Calculated properties

Within DFT-r2SCAN, NbAl3 in I4/mmm (D022 structure, in compression along [100], other stresses relaxed) (remark: past the first instability in r2SCAN) is found to have a true stress in compression at 12% strain of 24.0 GPa, a true stress in compression at 13% strain of 23.9 GPa and a true stress in compression at 14% strain of 21.5 GPa.

LiNbO₃ in No. 161 (LiNbO₃ structure, under uniaxial compressive stress along [0001]) was studied in RPBE (remark: past the first instability in r2SCAN), where its true stress in compression at 16% strain equals 30.7 GPa.

GaSb in No. 216 (under uniaxial compression along [110], all other stress components relaxed) was studied in RPBE, where its true stress in compression at 12% strain equals 10.4 GPa, its true stress in compression at 14% strain equals 11.7 GPa, its true stress in compression at 15% strain equals 11.8 GPa, its true stress in compression at 15.5% strain equals 11.6 GPa and its true stress in compression at 16% strain equals 11.1 GPa.

Within RPBE, GeTe in No. 160 (polar rhombohedral structure, in compression along [2-1-10], other stresses relaxed) is found to have a true stress in compression at 7.5% strain of 3.15 GPa, a true stress in compression at 8% strain of 3.38 GPa, a true stress in compression at 10% strain of 4.47 GPa and a true stress in compression at 12% strain of 5.88 GPa.

Within DFT-r2SCAN, NbN in Fm-3m (in compression along [100], other stresses relaxed) (remark: in r2SCAN the structure is unstable, or nearly so, even before it's strained) is found to have a true stress in compression at 12% strain of 145.6 GPa, a true stress in compression at 14% strain of 188.1 GPa, a true stress in compression at 16% strain of 238.1 GPa, a true stress in compression at 18% strain of 289.7 GPa, a true stress in compression at 20% strain of 347.0 GPa and a true stress in compression at 22% strain of 406.3 GPa.

Within RPBE, WC in No. 187 (WC structure, under uniaxial compressive stress along [101̄0]) (remark: past the first instability in r2SCAN) is found to have a true stress in compression at 16% strain of 99.9 GPa, a true stress in compression at 16.5% strain of 98.4 GPa, a true stress in compression at 17% strain of 97.9 GPa and a true stress in compression at 18% strain of 86.7 GPa.